DFT results

compound & system & method & remark & result \\
\hline
*CH$_{2}$CHCCH → *CHCHCCH + *H over Ru(10-11) & - & harmonic transition-state theory on r2SCAN+rVV10//rev-vdW-DF2 & the same calculation in rev-vdW-DF2 missed its lab check on barriers & log10 of the forward rate constant in s⁻¹ at 200 °C 11.2; log10 of the forward rate constant in s⁻¹ at 300 °C 11.5; log10 of the forward rate constant in s⁻¹ at 400 °C 11.8; log10 of the site-normalized backward rate constant in s⁻¹ at unit coverages, 300 °C 6.4; log10 of the reaction probability per incident gas molecule at 300 °C 0.0 \\
reaction Ir(EtCp)(cod)* → Ir(cyclo[CCH2CH2CHCHCH2CH2CH])(EtCp)* + H* on Ir(111) precovered with 5.6 NH per nm² & 1.61 nm² cell, cod: 1,5-cyclooctadiene & harmonic transition-state theory on r2SCAN+rVV10//rev-vdW-DF2 & the same calculation in rev-vdW-DF2 missed its lab check on clean surfaces' barriers; the layer has a lower arrangement that the search missed; the layer rearranges into a higher form than its reference, and a lower one may exist; the search may have missed a lower arrangement of the layer; may be too fast, as any rise to the separated fragments isn't counted & log10 of the forward rate constant in s⁻¹ at 200 °C 2.3; log10 of the forward rate constant in s⁻¹ at 300 °C 4.2; log10 of the forward rate constant in s⁻¹ at 400 °C 5.6 \\
H abstraction from HCOOH* to give COOH* and H* on Mo(110) bearing 1.7 PhEt per nm² & 1.75 nm² cell, PhEt: ethylbenzene & harmonic transition-state theory on optB88-vdW//rev-vdW-DF2 & the same calculation in rev-vdW-DF2 missed its lab check on clean surfaces' barriers; the barrier may be too high, as the path starts above the reactants' lowest state; the search may have missed a lower arrangement of the layer & log10 of the forward rate constant in s⁻¹ at 200 °C 8.7; log10 of the forward rate constant in s⁻¹ at 300 °C 9.5; log10 of the forward rate constant in s⁻¹ at 400 °C 10.1; log10 of the site-normalized backward rate constant in s⁻¹ at unit coverages, 300 °C 3.7 \\
the reaction CHCHCC* → CHCCC* + H* on Al-terminated Al3Ta(110) & - & harmonic transition-state theory on optB88-vdW//rev-vdW-DF2 & the same calculation in rev-vdW-DF2 missed its lab check on barriers; the surface itself rearranges & log10 of the forward rate constant in s⁻¹ at 200 °C -6.9; log10 of the forward rate constant in s⁻¹ at 300 °C -3.4; log10 of the forward rate constant in s⁻¹ at 400 °C -1.0; log10 of the site-normalized backward rate constant in s⁻¹ at unit coverages, 300 °C 6.7 \\
surface reaction SiIN(CH$_{3}$)$_{2}$_ads → SiN(CH$_{3}$)$_{2}$_ads + I_ads on C54-type TiSi$_{2}$(131) terminated by both Si and Ti atoms (axis convention a < b < c) & - & harmonic transition-state theory on optB88-vdW//rev-vdW-DF2 & the same calculation in rev-vdW-DF2 missed its lab check on barriers; a bond is so stretched that an adsorbate may be little more than its pieces; the barrier may be far too high, as the path may not begin at the reactant's lowest pose; the path may not begin at the reactant's pose; the saddle is mainly another motion than the bond's breaking & log10 of the forward rate constant in s⁻¹ at 200 °C -0.1; log10 of the forward rate constant in s⁻¹ at 300 °C 2.1; log10 of the forward rate constant in s⁻¹ at 400 °C 3.7 \\
the reaction Co(CH3N(CH2)CH2CH2N(CH3)CH3)Cl2* → CoCl2* + CH3N(CH2)CH2CH2N(CH3)CH3* on Si-terminated CoSi2(111) & - & harmonic transition-state theory on rev-vdW-DF2 & this method missed its lab check on barriers; the saddle has no imaginary mode on a rigid slab; the saddle is mainly another motion than the bond's breaking & log10 of the forward rate constant in s⁻¹ at 200 °C 11.3; log10 of the forward rate constant in s⁻¹ at 300 °C 11.6; log10 of the forward rate constant in s⁻¹ at 400 °C 11.8; log10 of the site-normalized backward rate constant in s⁻¹ at unit coverages, 300 °C 7.7 \\
formation of SiCl* and iPr-amd* from SiClN(C(CH$_{3}$)(NCH(CH$_{3}$)$_{2}$))(CH(CH$_{3}$)$_{2}$)* on the NiSi(111) surface terminated by Ni and Si atoms & iPr-amd: N,N'-diisopropylacetamidinate & harmonic transition-state theory on rev-vdW-DF2 & this method missed its lab check on barriers; the surface itself rearranges & log10 of the forward rate constant in s⁻¹ at 200 °C 4.6; log10 of the forward rate constant in s⁻¹ at 300 °C 6.3; log10 of the forward rate constant in s⁻¹ at 400 °C 7.5 \\
the reaction Mo(OH)Cl4* + H* → MoCl4* + H2O* on Si-terminated hexagonal MoSi2(10-11) & - & harmonic transition-state theory on rev-vdW-DF2 & this method missed its lab check on barriers; the surface itself rearranges; the saddle is only one stage's, and another may be higher; DFT didn't follow the whole path & common logarithm of the rate constant of the forward reaction in s⁻¹ per site, at 200 °C and unit coverages -6.8; common logarithm of the rate constant of the forward reaction in s⁻¹ per site, at 300 °C and unit coverages -3.3; common logarithm of the rate constant of the forward reaction in s⁻¹ per site, at 400 °C and unit coverages -0.9; log10 of the site-normalized backward rate constant in s⁻¹ at unit coverages, 300 °C 5.2 \\
*CH$_{3}$C(CH)NC → *CH$_{3}$C(C)NC + *H over Ni(111) & - & harmonic transition-state theory on r2SCAN+rVV10//rev-vdW-DF2 & the same calculation in rev-vdW-DF2 missed its lab check on barriers & log10 of the forward rate constant in s⁻¹ at 200 °C 8.5; log10 of the forward rate constant in s⁻¹ at 300 °C 9.3; log10 of the forward rate constant in s⁻¹ at 400 °C 9.8; log10 of the site-normalized backward rate constant in s⁻¹ at unit coverages, 300 °C 8.1 \\
decomposition of adsorbed TaI$_{2}$ to adsorbed TaI and adsorbed I on the nitrogen-terminated (10-11) face of ε-TaN & - & harmonic transition-state theory on optB88-vdW//rev-vdW-DF2 & the same calculation in rev-vdW-DF2 missed its lab check on barriers & log10 of the forward rate constant in s⁻¹ at 200 °C 12.0; log10 of the forward rate constant in s⁻¹ at 300 °C 12.1; log10 of the forward rate constant in s⁻¹ at 400 °C 12.2; log10 of the site-normalized backward rate constant in s⁻¹ at unit coverages, 300 °C 10.0 \\
elementary step MoONCl$_{2}$* → MoOCl$_{2}$* + N* over Mo/N-terminated β-Mo$_{2}$N(001) & - & harmonic transition-state theory on r2SCAN+rVV10//rev-vdW-DF2 & the same calculation in rev-vdW-DF2 missed its lab check on barriers & log10 of the forward rate constant in s⁻¹ at 200 °C -6.0; log10 of the forward rate constant in s⁻¹ at 300 °C -2.6; log10 of the forward rate constant in s⁻¹ at 400 °C -0.2; log10 of the site-normalized backward rate constant in s⁻¹ at unit coverages, 300 °C 0.1 \\
the reaction CCN* → CN* + C* on Al-terminated RuAl(100) & - & harmonic transition-state theory on rev-vdW-DF2 & this method missed its lab check on barriers & log10 of the forward rate constant in s⁻¹ at 200 °C -5.6; log10 of the forward rate constant in s⁻¹ at 300 °C -2.3; log10 of the forward rate constant in s⁻¹ at 400 °C 0.0; log10 of the site-normalized backward rate constant in s⁻¹ at unit coverages, 300 °C 3.1 \\
CH$_{3}$O(ads) → HCHO(ads) + H(ads) on Al-terminated θ-phase CuAl$_{2}$(001) & - & harmonic transition-state theory on rev-vdW-DF2 & this method missed its lab check on barriers & log10 of the forward rate constant in s⁻¹ at 200 °C -3.4; log10 of the forward rate constant in s⁻¹ at 300 °C -0.8; log10 of the forward rate constant in s⁻¹ at 400 °C 1.0; log10 of the site-normalized backward rate constant in s⁻¹ at unit coverages, 300 °C 0.7 \\
the reaction SiBrI2* → SiBrI* + I* on Si-terminated TaSi2(10-12) & - & harmonic transition-state theory on r2SCAN+rVV10//rev-vdW-DF2 & the same calculation in rev-vdW-DF2 missed its lab check on barriers & log10 of the forward rate constant in s⁻¹ at 200 °C 11.7; log10 of the forward rate constant in s⁻¹ at 300 °C 11.9; log10 of the forward rate constant in s⁻¹ at 400 °C 12.0 \\
the reaction Si2H6* → 2 SiH3* on Rh(111) precovered with 6.0 Cl per nm² & 1.01 nm² cell & harmonic transition-state theory on optB88-vdW//rev-vdW-DF2 & the same calculation in rev-vdW-DF2 missed its lab check on clean surfaces' barriers; it may split as it lands; the path may rise further; only an estimate, as no saddle converged; further bonds break past the saddle & log10 of the forward rate constant in s⁻¹ at 200 °C 11.9; log10 of the forward rate constant in s⁻¹ at 300 °C 11.9; log10 of the forward rate constant in s⁻¹ at 400 °C 12.0 \\
surface dissociation step CH$_{3}$N* + * → CH$_{2}$N* + H* on Al/Co-terminated CoAl(110) & - & harmonic transition-state theory on r2SCAN+rVV10//rev-vdW-DF2 & the same calculation in rev-vdW-DF2 missed its lab check on barriers; the slab's lower magnetic state isn't used & log10 of the forward rate constant in s⁻¹ at 200 °C 11.0; log10 of the forward rate constant in s⁻¹ at 300 °C 11.3; log10 of the forward rate constant in s⁻¹ at 400 °C 11.5; log10 of the site-normalized backward rate constant in s⁻¹ at unit coverages, 300 °C 5.3 \\